{"formula": "gas-phase reaction Hf(MeCp)2(CH3)2 + Si(OH)2(OSiH3)2 → Hf(OSi(OH)(OSiH3)2)(MeCp)2(CH3) + CH4", "case": "second reactant: a molecular model of a geminal silanol; surface modeled: silica", "xc": "transition-state theory with Eckart tunneling on PW6B95-D3(BJ)//ωB97X-D3(BJ)", "remark": "not checked against measurements; overstated, as the saddle lies below the reactants", "log10 of the rate constant in cm³ molecule⁻¹ s⁻¹ (100 °C, high-pressure limit)": -17.2, "log10 of the rate constant in cm³ molecule⁻¹ s⁻¹ (200 °C, high-pressure limit)": -17.4, "log10 of the rate constant in cm³ molecule⁻¹ s⁻¹ (300 °C, high-pressure limit)": -17.6, "log10 of the rate constant in cm³ molecule⁻¹ s⁻¹ (400 °C, high-pressure limit)": -17.7}
{"formula": "gas-phase protolysis Nb((CH3)3CN)(N(CH3)2)3 + (CH3)3CNH2 → Nb((CH3)3CNH)((CH3)3CN)(N(CH3)2)2 + HN(CH3)2", "xc": "transition-state theory with Eckart tunneling on PBE0-D3(BJ)//ωB97X-D3(BJ)", "remark": "the same calculation in ωB97M-V missed its lab check on rates", "log10 of the rate constant in cm³ molecule⁻¹ s⁻¹ (100 °C, high-pressure limit)": -18.0, "log10 of the rate constant in cm³ molecule⁻¹ s⁻¹ (200 °C, high-pressure limit)": -17.7, "log10 of the rate constant in cm³ molecule⁻¹ s⁻¹ (300 °C, high-pressure limit)": -17.5, "log10 of the rate constant in cm³ molecule⁻¹ s⁻¹ (400 °C, high-pressure limit)": -17.3}
{"formula": "homogeneous gas-phase protolytic reaction between Ta(NH2)2I3 and NH3 producing Ta(NH2)3I2 and HI", "xc": "transition-state theory with Eckart tunneling on ωB97M-V//ωB97X-D3(BJ)", "remark": "this method missed its lab check on rates", "log10 of the rate constant in cm³ molecule⁻¹ s⁻¹ (100 °C, high-pressure limit)": -17.0, "log10 of the rate constant in cm³ molecule⁻¹ s⁻¹ (200 °C, high-pressure limit)": -16.3, "log10 of the rate constant in cm³ molecule⁻¹ s⁻¹ (300 °C, high-pressure limit)": -15.8, "log10 of the rate constant in cm³ molecule⁻¹ s⁻¹ (400 °C, high-pressure limit)": -15.4}
{"formula": "oxidative addition reaction IrH(PF3)3 + H2O → IrH2(OH)(PF3)3 in the gas phase", "xc": "transition-state theory with Eckart tunneling on PW6B95-D3(BJ)//ωB97X-D3(BJ)", "remark": "the same calculation in ωB97M-V missed its lab check on rates; may be far slower at low pressure", "log10 of the rate constant in cm³ molecule⁻¹ s⁻¹ (100 °C, high-pressure limit)": -29.2, "log10 of the rate constant in cm³ molecule⁻¹ s⁻¹ (200 °C, high-pressure limit)": -26.0, "log10 of the rate constant in cm³ molecule⁻¹ s⁻¹ (300 °C, high-pressure limit)": -23.9, "log10 of the rate constant in cm³ molecule⁻¹ s⁻¹ (400 °C, high-pressure limit)": -22.3}
{"formula": "homogeneous gas-phase protolytic reaction between RuClF4 and HCl producing RuCl2F3 and HF", "xc": "transition-state theory with Eckart tunneling on PBE0-D3(BJ)//ωB97X-D3(BJ)", "remark": "the same calculation in ωB97M-V missed its lab check on rates; overstated, as the saddle lies below the reactants", "log10 of the rate constant in cm³ molecule⁻¹ s⁻¹ (100 °C, high-pressure limit)": -9.5, "log10 of the rate constant in cm³ molecule⁻¹ s⁻¹ (200 °C, high-pressure limit)": -9.8, "log10 of the rate constant in cm³ molecule⁻¹ s⁻¹ (300 °C, high-pressure limit)": -10.2, "log10 of the rate constant in cm³ molecule⁻¹ s⁻¹ (400 °C, high-pressure limit)": -10.6}
{"formula": "gas-phase protolysis Ir(acac)(cod) + (CH3)2NNH2 → Ir(CH3N(CH3)NH)(cod) + Hacac", "case": "Hacac: acetylacetone (enol), acac: acetylacetonate, cod: 1,5-cyclooctadiene", "xc": "transition-state theory with Eckart tunneling on r²SCAN-D4//ωB97X-D3(BJ)", "remark": "the same calculation in ωB97M-V missed its lab check on rates", "log10 of the rate constant in cm³ molecule⁻¹ s⁻¹ (100 °C, high-pressure limit)": -24.5, "log10 of the rate constant in cm³ molecule⁻¹ s⁻¹ (200 °C, high-pressure limit)": -22.7, "log10 of the rate constant in cm³ molecule⁻¹ s⁻¹ (300 °C, high-pressure limit)": -21.5, "log10 of the rate constant in cm³ molecule⁻¹ s⁻¹ (400 °C, high-pressure limit)": -20.6}
{"formula": "vapor-phase conversion of Pt(CH3)F5 and Al(CH3)3 into Pt(CH3)2F4 and Al(CH3)2F by exchange of ligands", "xc": "transition-state theory with Eckart tunneling on PBE0-D3(BJ)//ωB97X-D3(BJ)", "remark": "not checked against measurements; in ωB97M-V at 300 °C it's limited by collisions, so only an upper bound; a species has a lower, rearranged form; a lower saddle may exist; needs a change of spin, so may be far slower; overstated, as the saddle lies below the reactants; the pair may be trapped as a complex; a path in another spin may be far faster; strong spin-orbit coupling is left out; a species is a high-lying triplet, not what would really form", "log10 of the rate constant in cm³ molecule⁻¹ s⁻¹ (100 °C, triplet path, high-pressure limit)": -9.5, "log10 of the rate constant in cm³ molecule⁻¹ s⁻¹ (200 °C, triplet path, high-pressure limit)": -9.5, "log10 of the rate constant in cm³ molecule⁻¹ s⁻¹ (300 °C, triplet path, high-pressure limit)": -9.4, "log10 of the rate constant in cm³ molecule⁻¹ s⁻¹ (400 °C, triplet path, high-pressure limit)": -9.4}
{"formula": "vapor-phase conversion of NbH3Cl2 and SiH4 into NbH4Cl and SiH3Cl by exchange of ligands", "xc": "transition-state theory with Eckart tunneling on r²SCAN-D4//ωB97X-D3(BJ)", "remark": "not checked against measurements", "log10 of the rate constant in cm³ molecule⁻¹ s⁻¹ (100 °C, high-pressure limit)": -26.6, "log10 of the rate constant in cm³ molecule⁻¹ s⁻¹ (200 °C, high-pressure limit)": -22.8, "log10 of the rate constant in cm³ molecule⁻¹ s⁻¹ (300 °C, high-pressure limit)": -20.7, "log10 of the rate constant in cm³ molecule⁻¹ s⁻¹ (400 °C, high-pressure limit)": -19.6}
{"formula": "gas-phase reaction of InF3 with CH3C(O)OH to form In(CH3C(O)O)F2 by proton transfer and HF elimination", "xc": "transition-state theory with Eckart tunneling on r²SCAN-D4//ωB97X-D3(BJ)", "remark": "the same calculation in ωB97M-V missed its lab check on rates; in ωB97M-V at 300 °C it's limited by collisions, so only an upper bound; overstated, as the saddle lies below the reactants", "log10 of the rate constant in cm³ molecule⁻¹ s⁻¹ (100 °C, high-pressure limit)": -9.5, "log10 of the rate constant in cm³ molecule⁻¹ s⁻¹ (200 °C, high-pressure limit)": -9.4, "log10 of the rate constant in cm³ molecule⁻¹ s⁻¹ (300 °C, high-pressure limit)": -9.4, "log10 of the rate constant in cm³ molecule⁻¹ s⁻¹ (400 °C, high-pressure limit)": -9.4}
{"formula": "oxidative addition reaction Co(CO)3 + CH3OH → CoH(CH3O)(CO)3 in the gas phase", "xc": "transition-state theory with Eckart tunneling on r²SCAN-D4//ωB97X-D3(BJ)", "remark": "the same calculation in ωB97M-V missed its lab check on rates; may be far slower at low pressure", "log10 of the rate constant in cm³ molecule⁻¹ s⁻¹ (100 °C, high-pressure limit)": -22.8, "log10 of the rate constant in cm³ molecule⁻¹ s⁻¹ (200 °C, high-pressure limit)": -20.9, "log10 of the rate constant in cm³ molecule⁻¹ s⁻¹ (300 °C, high-pressure limit)": -19.6, "log10 of the rate constant in cm³ molecule⁻¹ s⁻¹ (400 °C, high-pressure limit)": -18.6}
{"formula": "gas-phase ligand exchange between Co(acac)2 and SiH2Cl2 yielding Co(acac)Cl and SiH2ClOC(CH3)(CHC(CH3)(O))", "case": "acac: acetylacetonate", "xc": "transition-state theory with Eckart tunneling on r²SCAN-D4//ωB97X-D3(BJ)", "remark": "not checked against measurements", "log10 of the rate constant in cm³ molecule⁻¹ s⁻¹ (100 °C, high-pressure limit)": -19.8, "log10 of the rate constant in cm³ molecule⁻¹ s⁻¹ (200 °C, high-pressure limit)": -18.9, "log10 of the rate constant in cm³ molecule⁻¹ s⁻¹ (300 °C, high-pressure limit)": -18.3, "log10 of the rate constant in cm³ molecule⁻¹ s⁻¹ (400 °C, high-pressure limit)": -17.8}
{"formula": "gas-phase reaction CoCp(CO)2 + SiCl(OSiH3)3 → CoCl(CO)2 + Si(OSiH3)3(cyclo[CHCHCHCHCH])", "case": "second reactant: a molecular model of a chloride; surface modeled: silica", "xc": "transition-state theory with Eckart tunneling on ωB97M-V//ωB97X-D3(BJ)", "remark": "not checked against measurements; needs a change of spin, so may be far slower; another path, which needs no crossing of spins, may set the rate", "log10 of the rate constant in cm³ molecule⁻¹ s⁻¹ (100 °C, triplet path, high-pressure limit)": -34.1, "log10 of the rate constant in cm³ molecule⁻¹ s⁻¹ (200 °C, triplet path, high-pressure limit)": -30.3, "log10 of the rate constant in cm³ molecule⁻¹ s⁻¹ (300 °C, triplet path, high-pressure limit)": -27.7, "log10 of the rate constant in cm³ molecule⁻¹ s⁻¹ (400 °C, triplet path, high-pressure limit)": -25.9}
{"formula": "gas-phase abstraction reaction of VCl4 with CH3 to give VCl3 and CH3Cl", "xc": "transition-state theory with Eckart tunneling on PBE0-D3(BJ)//ωB97X-D3(BJ)", "remark": "not checked against measurements", "log10 of the rate constant in cm³ molecule⁻¹ s⁻¹ (100 °C, high-pressure limit)": -11.7, "log10 of the rate constant in cm³ molecule⁻¹ s⁻¹ (200 °C, high-pressure limit)": -11.7, "log10 of the rate constant in cm³ molecule⁻¹ s⁻¹ (300 °C, high-pressure limit)": -11.7, "log10 of the rate constant in cm³ molecule⁻¹ s⁻¹ (400 °C, high-pressure limit)": -11.7}
{"formula": "homogeneous gas-phase protolytic reaction between WHCl5 and H2 producing WH2Cl4 and HCl", "xc": "transition-state theory with Eckart tunneling on r²SCAN-D4//ωB97X-D3(BJ)", "remark": "the same calculation in ωB97M-V missed its lab check on rates; a lower saddle may exist", "log10 of the rate constant in cm³ molecule⁻¹ s⁻¹ (100 °C, high-pressure limit)": -23.6, "log10 of the rate constant in cm³ molecule⁻¹ s⁻¹ (200 °C, high-pressure limit)": -21.2, "log10 of the rate constant in cm³ molecule⁻¹ s⁻¹ (300 °C, high-pressure limit)": -19.6, "log10 of the rate constant in cm³ molecule⁻¹ s⁻¹ (400 °C, high-pressure limit)": -18.4}
{"formula": "gas-phase reaction Ru(C2H5)Cp(CO) + Si(NH2)(OSiH3)3 → RuH(NHSi(OSiH3)3)(C2H5)Cp(CO)", "case": "second reactant: a molecular model of an amino group on oxide; surface modeled: silicon oxynitride", "xc": "transition-state theory with Eckart tunneling on PW6B95-D3(BJ)//ωB97X-D3(BJ)", "remark": "not checked against measurements", "log10 of the rate constant in cm³ molecule⁻¹ s⁻¹ (100 °C, high-pressure limit)": -26.9, "log10 of the rate constant in cm³ molecule⁻¹ s⁻¹ (200 °C, high-pressure limit)": -24.9, "log10 of the rate constant in cm³ molecule⁻¹ s⁻¹ (300 °C, high-pressure limit)": -23.7, "log10 of the rate constant in cm³ molecule⁻¹ s⁻¹ (400 °C, high-pressure limit)": -22.7}
{"formula": "the gas-phase protolysis Ru(acac)2(CO)2 + HI → Ru(acac)I(CO)2 + Hacac", "case": "Hacac: acetylacetone (enol), acac: acetylacetonate", "xc": "transition-state theory with Eckart tunneling on r²SCAN-D4//ωB97X-D3(BJ) (ωB97X-V for some structures)", "remark": "the same calculation in ωB97M-V missed its lab check on rates", "log10 of the rate constant in cm³ molecule⁻¹ s⁻¹ (100 °C, high-pressure limit)": -21.5, "log10 of the rate constant in cm³ molecule⁻¹ s⁻¹ (200 °C, high-pressure limit)": -19.8, "log10 of the rate constant in cm³ molecule⁻¹ s⁻¹ (300 °C, high-pressure limit)": -18.7, "log10 of the rate constant in cm³ molecule⁻¹ s⁻¹ (400 °C, high-pressure limit)": -17.9}
{"formula": "the gas-phase protolysis RuCl3F + HF → RuCl2F2 + HCl", "xc": "transition-state theory with Eckart tunneling on ωB97M-V//ωB97X-D3(BJ)", "remark": "this method missed its lab check on rates; a ground state's spin is unsure; needs a change of spin, so may be far slower; another path, which needs no crossing of spins, may set the rate", "log10 of the rate constant in cm³ molecule⁻¹ s⁻¹ (100 °C, quintet path, high-pressure limit)": -17.9, "log10 of the rate constant in cm³ molecule⁻¹ s⁻¹ (200 °C, quintet path, high-pressure limit)": -16.8, "log10 of the rate constant in cm³ molecule⁻¹ s⁻¹ (300 °C, quintet path, high-pressure limit)": -16.0, "log10 of the rate constant in cm³ molecule⁻¹ s⁻¹ (400 °C, quintet path, high-pressure limit)": -15.4}
{"formula": "the gas-phase ligand exchange RuHCl(CO)3 + SiH4 → RuH2(CO)3 + SiH3Cl", "xc": "transition-state theory with Eckart tunneling on r²SCAN-D4//ωB97X-D3(BJ)", "remark": "not checked against measurements; overstated, as the saddle lies below the reactants", "log10 of the rate constant in cm³ molecule⁻¹ s⁻¹ (100 °C, high-pressure limit)": -15.2, "log10 of the rate constant in cm³ molecule⁻¹ s⁻¹ (200 °C, high-pressure limit)": -15.0, "log10 of the rate constant in cm³ molecule⁻¹ s⁻¹ (300 °C, high-pressure limit)": -14.7, "log10 of the rate constant in cm³ molecule⁻¹ s⁻¹ (400 °C, high-pressure limit)": -14.6}
{"formula": "oxidative addition reaction Rh(CH2CHCH2)(CO) + H2S → RhH(CH2CHCH2)(SH)(CO) in the gas phase", "xc": "transition-state theory with Eckart tunneling on PBE0-D3(BJ)//ωB97X-D3(BJ)", "remark": "the same calculation in ωB97M-V missed its lab check on rates; in ωB97M-V at 300 °C it's limited by collisions, so only an upper bound; part of the path wasn't followed, so the barrier may be higher; overstated, as the saddle lies below the reactants; may be far slower at low pressure", "log10 of the rate constant in cm³ molecule⁻¹ s⁻¹ (100 °C, high-pressure limit)": -9.4, "log10 of the rate constant in cm³ molecule⁻¹ s⁻¹ (200 °C, high-pressure limit)": -9.3, "log10 of the rate constant in cm³ molecule⁻¹ s⁻¹ (300 °C, high-pressure limit)": -9.3, "log10 of the rate constant in cm³ molecule⁻¹ s⁻¹ (400 °C, high-pressure limit)": -9.3}
{"formula": "homogeneous gas-phase protolytic reaction between MoO2Br2 and CH3CH2OH producing MoO2(CH3CH2O)Br and HBr", "xc": "transition-state theory with Eckart tunneling on PW6B95-D3(BJ)//ωB97X-D3(BJ)", "remark": "the same calculation in ωB97M-V missed its lab check on rates", "log10 of the rate constant in cm³ molecule⁻¹ s⁻¹ (100 °C, high-pressure limit)": -19.6, "log10 of the rate constant in cm³ molecule⁻¹ s⁻¹ (200 °C, high-pressure limit)": -18.7, "log10 of the rate constant in cm³ molecule⁻¹ s⁻¹ (300 °C, high-pressure limit)": -18.0, "log10 of the rate constant in cm³ molecule⁻¹ s⁻¹ (400 °C, high-pressure limit)": -17.5}
{"formula": "gas-phase abstraction TiCpCl3 + GeH3 → TiCpCl2 + GeH3Cl", "xc": "transition-state theory with Eckart tunneling on ωB97M-V//ωB97X-D3(BJ)", "remark": "not checked against measurements", "log10 of the rate constant in cm³ molecule⁻¹ s⁻¹ (100 °C, high-pressure limit)": -15.5, "log10 of the rate constant in cm³ molecule⁻¹ s⁻¹ (200 °C, high-pressure limit)": -15.3, "log10 of the rate constant in cm³ molecule⁻¹ s⁻¹ (300 °C, high-pressure limit)": -15.1, "log10 of the rate constant in cm³ molecule⁻¹ s⁻¹ (400 °C, high-pressure limit)": -14.9}
{"formula": "gas-phase oxidative addition Ir(EtCp)(CO) + CH3OH → IrH(CH3O)(EtCp)(CO)", "xc": "transition-state theory with Eckart tunneling on PBE0-D3(BJ)//ωB97X-D3(BJ)", "remark": "the same calculation in ωB97M-V missed its lab check on rates; needs a change of spin, so may be far slower; overstated, as the saddle lies below the reactants; may be far slower at low pressure; a path in another spin may be far faster; strong spin-orbit coupling is left out", "log10 of the rate constant in cm³ molecule⁻¹ s⁻¹ (100 °C, singlet path, high-pressure limit)": -10.5, "log10 of the rate constant in cm³ molecule⁻¹ s⁻¹ (200 °C, singlet path, high-pressure limit)": -11.5, "log10 of the rate constant in cm³ molecule⁻¹ s⁻¹ (300 °C, singlet path, high-pressure limit)": -12.2, "log10 of the rate constant in cm³ molecule⁻¹ s⁻¹ (400 °C, singlet path, high-pressure limit)": -12.6}
{"formula": "vapor-phase oxidative addition of HF at the metal center of Ru(dmbd)(CO)2 leading to RuH(dmbd)F(CO)2", "case": "dmbd: 2,3-dimethylbutadiene", "xc": "transition-state theory with Eckart tunneling on r²SCAN-D4//ωB97X-D3(BJ)", "remark": "the same calculation in ωB97M-V missed its lab check on rates; part of the path wasn't followed, so the barrier may be higher; may be far slower at low pressure", "log10 of the rate constant in cm³ molecule⁻¹ s⁻¹ (100 °C, high-pressure limit)": -22.0, "log10 of the rate constant in cm³ molecule⁻¹ s⁻¹ (200 °C, high-pressure limit)": -20.2, "log10 of the rate constant in cm³ molecule⁻¹ s⁻¹ (300 °C, high-pressure limit)": -18.9, "log10 of the rate constant in cm³ molecule⁻¹ s⁻¹ (400 °C, high-pressure limit)": -18.0}
{"formula": "the gas-phase protolysis Si(CH3)3(N(CH3)2) + PH3 → CH3N(CH3)Si(CH3)2PH2 + CH4", "xc": "transition-state theory with Eckart tunneling on ωB97M-V//ωB97X-D3(BJ)", "remark": "this method missed its lab check on rates", "log10 of the rate constant in cm³ molecule⁻¹ s⁻¹ (100 °C, high-pressure limit)": -52.1, "log10 of the rate constant in cm³ molecule⁻¹ s⁻¹ (200 °C, high-pressure limit)": -44.1, "log10 of the rate constant in cm³ molecule⁻¹ s⁻¹ (300 °C, high-pressure limit)": -38.9, "log10 of the rate constant in cm³ molecule⁻¹ s⁻¹ (400 °C, high-pressure limit)": -35.2}